Compound & System & Theory & Effective coordination number of Ga & Mean bond length of Ga [Å] & Effective coordination number of Zr & Mean bond length of Zr [Å] & Effective coordination number of O & Mean bond length of O [Å] \\
\hline
antipolar o-ZrO$_{2}$ (Pbca) with 6.25% Ga cation substitution compensated by 1.56% vacancies on the O sublattice & ε$_{xx}$ = ε$_{yy}$ = +2% referred to the polar phase's (001) plane, this phase's own lowest-energy orientation, one SQS realization, Zr$_{30}$Ga$_{2}$O$_{63}$ & r2SCAN+rVV10 & 4.8 & 1.987 & 6.7 & 2.157 & 3.3 & 2.144 \\